Computed values

Ca2RuBr6 [#162] by r2SCAN -> volume 28.1 Å³ per atom
RbBiTi2O6 [#38] by HSE06 -> calculated band gap 4.37 eV
ordered ScSeBr0.5Cl0.5 [#25] by HSE06+D3 -> calculated band gap 2.21 eV
pyrite FeS2 by r2SCAN -> electronic permittivity 15.12, lowest optical vibration 219 cm⁻¹, highest vibration at Γ, with the longitudinal shift 448 cm⁻¹, largest principal refractive index 3.89, mean Born charge of Fe -3.50 e [measured: electronic permittivity = 21.32 (infrared reflectivity oscillator fit)]
TaVC [P3m1] by r2SCAN -> density 10.92 g/cm³, energy above competing phases 58 meV/atom, cohesive energy 7.32 eV/atom, states at Fermi level 0.30 per eV per atom
KHfF5 [#62] by r2SCAN (remark: without LO-TO splitting) -> top optical phonon 599 cm⁻¹
Y2BiIn3O9 [#185] by r2SCAN -> bulk modulus 152 GPa
SrMg2Cd [#225], wavelength: 633, thickness: 10 by PBEsol -> chroma C* 4, share of sunlight that a flat surface absorbs 35 %, transmittance of daylight through a film 10 nm thick 22 %, width of the hyperbolic range of photon energy 0.00 eV, contrast of the reflectance between polarisations at 633 nm 0 points
LaYFe4B4 [#123] by r2SCAN -> energy of formation -0.29 eV per atom
LiMo2Te4F [#194], start: r²SCAN by G₀W₀@r²SCAN -> least direct gap by G0W0 from r2SCAN 1.45 eV, excess of the least direct gap over the band gap by G0W0 from r2SCAN 0.13 eV
ordered CsGeI0.5Br2.5 [#6] by HSE06 -> calculated least direct gap 1.26 eV, calculated band gap with spin-orbit coupling 1.21 eV
shandite Co3InSnS2 by r²SCAN, of the electrons alone, at long wavelengths -> birefringence 1.812, refractive index 5.507